DFT results

- Ag$_4$Cu(110) slab (space group #47), slab thickness = 6.8 Å: r²SCAN+SOC (remark: doubtful: it includes the strain energy of another functional's geometry) γ$_{surf}$ 1.0 J m-2
- La$_2$Ir$_3$Ni (space group #166): PBEsol+DMFT largest paramagnetic-state d-shell local moment at long times 0.088 μ_B, maximum instantaneous local moment of a d shell 1.059 μ_B
- YGaF$_6$(001) slab (space group #225), slab thickness = 12.2 Å: r2SCAN CBM depth below vacuum 2.9 eV
- Ti3SiO8 (space group Immm): TASK calculated energy band gap 2.4 eV
- CrTiHfN$_3$ (space group #156), neutral missing titanium atom (v$_{Ti}$), supercell size: 24 atoms: LAK (remark: not the ground state) density of states within about 0.4 eV of the Fermi energy 0.203 states/eV per atom, near-E$_F$ spin polarization -5.51 %, cell spin magnetic moment 10.98 μ_B, largest atomic spin magnetic moment 2.768 μ_B
- CaRuZn (space group #12), substitutional zirconium on the calcium site (Zr$_{Ca}$), on 1 of 12 sublattice sites: HISS (remark: doubtful: this method may have relaxed the cell to another structure than the given one) density of states within about 0.4 eV of the Fermi energy 0.377 states/eV per atom
- Hf2ZrCu5 (space group I4/mmm): PBEsol calculated energy band gap 0.0 eV
- fluorite protactinium(IV) oxide(110) slab, slab thickness = 7.6 Å: r²SCAN+SOC vacuum work function 2.2 eV
- Mg$_4$Pt$_2$PdAg (space group #166): PET-OMat-S (machine-learned potential) wavenumber of the lowest-lying optical phonon at the Brillouin zone centre (negative if imaginary) 66.12 cm⁻¹
- Mg4ZnSTe4 (space group P1): PBEsol volume 30 Å³ per atom
- Mg3Rh2Zn4 (space group C2/m), (100) surface, 16.6 Å film: PBEsol calculated energy band gap 0.0 eV
- Hf$_5$S$_6$Se$_2$Te$_2$ (space group #8), neutral hafnium self-interstitial (Hf$_{i}$), supercell size: 30 atoms: r²SCAN+rVV10 calculated electronic gap between occupied and empty levels 0.000 eV
- Rh$_4$Co(110) slab (space group #87), slab thickness = 12.5 Å: r2SCAN average nearest-neighbor distance 2.583 Å, height difference between the highest and lowest nuclei in the film 11.50 Å, shortest interatomic contact 2.522 Å
- WZnAl$_2$ (space group #119): PBEsol incompressibility 159 GPa
- Sc$_6$Au$_5$Ag(010) slab (space group #65), slab thickness = 21.5 Å: r2SCAN γ$_{surf}$ 1.2 J m-2
- ordered Sn$_{0.1875}$Ge$_{0.8125}$ (space group #8), neutral missing tin atom (v$_{Sn}$) (site 1 of 3), 48-atom supercell, Sn-rich conditions: r2SCAN E$_f$ 0.0 eV